Calculated properties

crystal, symmetry, system, functional, result
NaCaBi2, P4/mmm, (111) slab, r2SCAN, work function 3.49 eV
Ti6Ga2N, P-3m1, (0001) slab, r2SCAN, surface energy 2.00 J/m2
In2Al4O9, P-3c1, Ca_i defect, r2SCAN, voltage for one added Ca atom -0.82 V; volume that one added Ca atom takes up 58.6 Å³; change of the cell's net moment with one Ca atom added 0.00 μB
Ag2ZnGeTeS3, P1, -, r2SCAN+rVV10, volume 22.9 Å³/atom